Calculated properties

Formula; Space group; Case; Functional; Result
CuZnAs; P63mc; -; HSE06; volume 18 Å³/atom
AuCu4; I4/m; -; PBEsol; formation energy 0.0 eV/atom
MgZnTe2; I-42d; -1% biaxial strain in the (110) plane; r²SCAN; calculated band gap 2.4 eV
Ta3MnRh4; I4/mmm; -; PBEsol; "density of states within about 0.2 eV of the Fermi level 0.800 states/eV per atom; spin polarisation near the Fermi level -11.99 %; shear modulus (Hill average) 101.2 GPa; Young's modulus (Hill average) 266.3 GPa; elastic constant C11 377.4 GPa; elastic constant C12 111.6 GPa"